{"formula": "trigonal Ga3P2As", "sg": "#156", "case": "biaxially strained by -1.5% in the (0001) plane", "xc": "PBEsol+D3", "calculated minimum direct band gap [eV]": 1.338}
{"formula": "orthorhombic Ga2NSb", "sg": "#26", "xc": "DFT-LDA", "volume per atom [Å^3/atom]": 18.3}
{"formula": "LaRhSn3", "sg": "I4mm", "xc": "HSE", "calculated VBM–CBM gap [eV]": 0.00}
{"formula": "MgZn2S2Te", "sg": "Imm2", "xc": "GGA-PBEsol", "shear sound speed (polycrystalline) [km/s]": 2.308, "ΘD (elastic) [K]": 270.6}